First-principles data

## Pd2F5 (P-1), neutral Pd vacancy (site 2 of 2), 28-atom cell
HISS results
remark: doubtful: the result may owe much to the strain of another method's geometry
electronic DOS in a window of about ±0.4 eV centered on the Fermi energy: 0.184 states/eV per atom

## trigonal CaLa2Te3(10-10) surface (P-3m1), film thickness 3.9 Å
LDA results
electronic DOS in a window of about ±0.2 eV centered on the Fermi energy: 1.159 states/eV per atom

## cubic Cu5ZnO8 (F-43m), neutral V_Cu center (4-fold site), supercell of 28 atoms
r2SCAN results
electronic DOS in a window of about ±0.4 eV centered on the Fermi energy: 0.396 states/eV per atom
spin polarization P close to the Fermi level: 80.96 %
M_tot per cell: 13 μB
max. atomic spin moment m_s: 0.936 μB

## tetragonal Y3CBi(100) surface (P4/mbm), film thickness 10.3 Å
PBEsol results
surface energy per unit area: 1.2 J/m²